Task: estimate the GGA-PBEsol result for ordered K0.5Li0.5TlO in Cm.
Answer: static dielectric constant 10

Q: What does r²SCAN give for beta-beryllium monoxide (+3% uniaxial strain along [100])?
A: The static dielectric constant is 7.
Measurements on unstrained BeO (P63mc) find a static permittivity of 6.6 (at 10 GHz).